Computed values

PET-OMat-S (machine-learned potential) predicts that Zr3Ti3Sn2P [P-62m] has an elastic modulus C44 of 90.13 GPa, a Poisson's ratio νH in the Hill approximation of 0.255, a polycrystalline longitudinal sound velocity of 5.679 km s⁻¹, an aggregate shear-wave velocity VS of 3.255 km s⁻¹ and a Debye temperature from elastic constants of 399.9 K. GGA-PBEsol gives GaIn4As3P2 [R3m] an elastic modulus C44 of 26.64 GPa, a Poisson's ratio νH in the Hill approximation of 0.291, a HV (empirical estimate) of 4.478 GPa, a polycrystalline longitudinal sound velocity of 4.393 km s⁻¹, an aggregate shear-wave velocity VS of 2.385 km s⁻¹ and a Debye temperature from elastic constants of 267.5 K. LDA predicts that TiV2Mo [Fm-3m] has an elastic modulus C44 of 22.81 GPa, a Poisson's ratio νH in the Hill approximation of 0.413, a polycrystalline longitudinal sound velocity of 5.866 km s⁻¹, an aggregate shear-wave velocity VS of 2.254 km s⁻¹ and a Debye temperature from elastic constants of 317.2 K. PET-OMAD-S (machine-learned potential) gives YZn2Al3 [P6/mmm] an elastic modulus C44 of 33.89 GPa, a Poisson's ratio νH in the Hill approximation of 0.294, a polycrystalline longitudinal sound velocity of 5.263 km s⁻¹, an aggregate shear-wave velocity VS of 2.840 km s⁻¹ and a Debye temperature from elastic constants of 362.0 K. MACE-MPA-0 (machine-learned potential) gives Sc2InGaO6 [P-3m1] an elastic modulus C44 of 64.25 GPa, a Poisson's ratio νH in the Hill approximation of 0.370, a polycrystalline longitudinal sound velocity of 6.457 km s⁻¹, an aggregate shear-wave velocity VS of 2.929 km s⁻¹ and a Debye temperature from elastic constants of 422.5 K. MACE-MPA-0 (machine-learned potential) predicts that Sc2MnIr2Sn [P-3m1] has an elastic modulus C44 of 35.70 GPa, a Poisson's ratio νH in the Hill approximation of 0.331, a polycrystalline longitudinal sound velocity of 4.087 km s⁻¹, an aggregate shear-wave velocity VS of 2.054 km s⁻¹ and a Debye temperature from elastic constants of 266.3 K. PET-OMAD-S (machine-learned potential) predicts that CaScAu2Ga2 [P-3m1] has an elastic modulus C44 of 27.48 GPa, a Poisson's ratio νH in the Hill approximation of 0.277, a polycrystalline longitudinal sound velocity of 3.769 km s⁻¹, an aggregate shear-wave velocity VS of 2.092 km s⁻¹ and a Debye temperature from elastic constants of 256.7 K. PET-OMat-S (machine-learned potential) predicts that NaAcSeTe [R3m] has an elastic modulus C44 of 10.89 GPa, a Poisson's ratio νH in the Hill approximation of 0.279, a polycrystalline longitudinal sound velocity of 2.837 km s⁻¹, an aggregate shear-wave velocity VS of 1.572 km s⁻¹ and a Debye temperature from elastic constants of 160.7 K. MACE-MPA-0 (machine-learned potential) predicts that Sc2ZrAg3 [P4/mmm] has an elastic modulus C44 of 43.26 GPa and a Poisson's ratio νH in the Hill approximation of 0.347. SevenNet-l3i5 (machine-learned potential) predicts that Cs2AuCl [P4/mmm] has an elastic modulus C44 of 4.01 GPa, a Poisson's ratio νH in the Hill approximation of 0.303, a polycrystalline longitudinal sound velocity of 1.962 km s⁻¹, an aggregate shear-wave velocity VS of 1.042 km s⁻¹ and a Debye temperature from elastic constants of 101.1 K. GAM gives CuAsN2 [I-42d] an elastic modulus C44 of 93.79 GPa, a Poisson's ratio νH in the Hill approximation of 0.282, a polycrystalline longitudinal sound velocity of 6.150 km s⁻¹, an aggregate shear-wave velocity VS of 3.387 km s⁻¹ and a Debye temperature from elastic constants of 493.3 K. MACE-MPA-0 (machine-learned potential) gives SrMgTl2Cl6 [R-3] an elastic modulus C44 of 10.17 GPa, a Poisson's ratio νH in the Hill approximation of 0.325, a polycrystalline longitudinal sound velocity of 2.903 km s⁻¹, an aggregate shear-wave velocity VS of 1.479 km s⁻¹ and a Debye temperature from elastic constants of 158.7 K. PET-MAD-S 1.6 (machine-learned potential) predicts that In2Ga3As4Bi [I-4m2] has an elastic modulus C44 of 31.46 GPa, a Poisson's ratio νH in the Hill approximation of 0.292, a polycrystalline longitudinal sound velocity of 3.899 km s⁻¹, an aggregate shear-wave velocity VS of 2.114 km s⁻¹ and a Debye temperature from elastic constants of 235.0 K. HSE predicts that ScAgZn2 [F-43m] has an elastic modulus C44 of 52.30 GPa, a Poisson's ratio νH in the Hill approximation of 0.344, a polycrystalline longitudinal sound velocity of 4.271 km s⁻¹, an aggregate shear-wave velocity VS of 2.086 km s⁻¹ and a Debye temperature from elastic constants of 271.1 K. GGA-PBEsol gives ordered Ga0.75Al0.25As0.75Sb0.25 [R3m] an elastic modulus C44 of 33.33 GPa, a Poisson's ratio νH in the Hill approximation of 0.255, a HV (empirical estimate) of 5.662 GPa, a polycrystalline longitudinal sound velocity of 4.773 km s⁻¹, an aggregate shear-wave velocity VS of 2.737 km s⁻¹ and a Debye temperature from elastic constants of 313.1 K. PET-OMAD-S (machine-learned potential) gives Ti2InAlC [P4/mmm] an elastic modulus C44 of 77.57 GPa, a Poisson's ratio νH in the Hill approximation of 0.276, a polycrystalline longitudinal sound velocity of 6.461 km s⁻¹, an aggregate shear-wave velocity VS of 3.597 km s⁻¹ and a Debye temperature from elastic constants of 489.1 K. PET-OMat-S (machine-learned potential) predicts that Y3Fe2Hg [P4/mmm] (remark: not the ground state) has an elastic modulus C44 of 20.95 GPa, a Poisson's ratio νH in the Hill approximation of 0.290, a polycrystalline longitudinal sound velocity of 3.344 km s⁻¹, an aggregate shear-wave velocity VS of 1.819 km s⁻¹ and a Debye temperature from elastic constants of 217.6 K. MACE-MPA-0+D3(BJ) (machine-learned potential) predicts that Ba2SrW2O9 [R-3m] has an elastic modulus C44 of 50.67 GPa, a maximum zone-centre vibrational frequency of the computational cell of 867.7 cm^-1, a Poisson's ratio νH in the Hill approximation of 0.270, a polycrystalline longitudinal sound velocity of 4.930 km s⁻¹, an aggregate shear-wave velocity VS of 2.767 km s⁻¹ and a Debye temperature from elastic constants of 378.9 K. MACE-MPA-0 (machine-learned potential) predicts that Y4AuZn [P4/mmm] has an elastic modulus C44 of 31.35 GPa, a Poisson's ratio νH in the Hill approximation of 0.292, a polycrystalline longitudinal sound velocity of 3.684 km s⁻¹, an aggregate shear-wave velocity VS of 1.995 km s⁻¹ and a Debye temperature from elastic constants of 221.2 K. PET-OMat-S (machine-learned potential) predicts that ScPd2Cu [P4/mmm] has an elastic modulus C44 of 65.01 GPa, a Poisson's ratio νH in the Hill approximation of 0.320, a polycrystalline longitudinal sound velocity of 4.931 km s⁻¹, an aggregate shear-wave velocity VS of 2.538 km s⁻¹ and a Debye temperature from elastic constants of 340.4 K. PET-OMAD-S (machine-learned potential) predicts that Al2TeSe4 [I4/m] has an elastic modulus C44 of 22.04 GPa, a Poisson's ratio νH in the Hill approximation of 0.150, a polycrystalline longitudinal sound velocity of 3.371 km s⁻¹, an aggregate shear-wave velocity VS of 2.163 km s⁻¹ and a Debye temperature from elastic constants of 241.8 K. PET-MAD-S 1.6+D3(BJ) (machine-learned potential) predicts that LaHBrI [R3m] has an elastic modulus C44 of 5.90 GPa and a Poisson's ratio νH in the Hill approximation of 0.246. PET-OMat-S (machine-learned potential) predicts that MoMgZn2 [P4/mmm] has an elastic modulus C44 of 45.03 GPa, a Poisson's ratio νH in the Hill approximation of 0.359, a polycrystalline longitudinal sound velocity of 4.338 km s⁻¹, an aggregate shear-wave velocity VS of 2.035 km s⁻¹ and a Debye temperature from elastic constants of 270.6 K. MACE-MPA-0 (machine-learned potential) gives Zr4AsC2S [P-6m2] an elastic modulus C44 of 107.8 GPa, a Poisson's ratio νH in the Hill approximation of 0.251, a polycrystalline longitudinal sound velocity of 6.622 km s⁻¹, an aggregate shear-wave velocity VS of 3.820 km s⁻¹ and a Debye temperature from elastic constants of 501.2 K.